Simulation summary

crystal & space group & system & theory & result \\
\hline
Au$_2$CuSn$_3$ & P$\bar{6}$m2 & - & r²SCAN & formation energy from the elements -0.10 eV atom⁻¹ \\
thortveitite-type Mg2As2O7 & C2/m & (110) surface, 15.3 Å film & GGA-PBEsol & electron affinity χ 4.40 eV \\
ordered Al$_{0.25}$In$_{0.75}$P$_{0.5}$As$_{0.25}$Sb$_{0.25}$ & Pm & substitutional Zn on the In site (ZnIn) (next to 1 As, 1 P and 2 Sb), dopant: Zn, 8.33% & r²SCAN & unit-cell parameter a 7.267 Å; cell length b 4.186 Å; c-axis lattice parameter 7.411 Å; mean distance between the dopant and its 4 nearest neighbours 2.493 Å; ΔV$_{atom}$/V$_{atom}$ -1.976 % \\
TiTa2NbC4 & R3m & neutral Nb vacancy, 32-atom cell, from the pure elements & MACE-MPA-0 (machine-learned potential) & formation energy E$_f$ 5.24 eV \\
beta-lithium aluminide(110) surface & - & 11.2 Å thick film & PET-OMat-S (machine-learned potential) & E$_{surf}$ 0.72 J/m^2 \\
BaSnS2 & P21/c & (010) surface, 12.1 Å film & PET-OMat-S (machine-learned potential) & E$_{surf}$ 0.17 J/m^2 \\
B$_3$PN$_2$ & Cmc2$_1$ & - & LDA & m$_e$* 0.39 m0 \\
BiSbTe$_3$ & P2$_1$/m & free-standing 2D crystal, N = 2 layers & optB86b-vdW & electron affinity χ 4.50 eV \\
ordered Ge$_{1.5}$Si$_{1.5}$N$_4$ & R$\bar{3}$m & - & PET-OMat-S (machine-learned potential) & atomic volume 9.3 A^3/atom \\
B2 PdCu & Pm$\bar{3}$m & substitutional Ni on the Cu site (NiCu), 1 of 16 replaced & GGA-PBEsol & energy of substitution 0.46 eV \\
bismuth disulfide (BiS$_2$) & C2/m & (001) surface, 13.2 Å thick film & r²SCAN & mean NN distance 2.401 Å; separation of the film's two opposite outermost atomic planes 12.52 Å; minimum distance between any two atoms 2.067 Å \\
Li2GeWO6 & R-3 & (11-20) surface, 7.6 Å film & GGA-PBE & theoretical direct gap E$_g$,dir 2.009 eV \\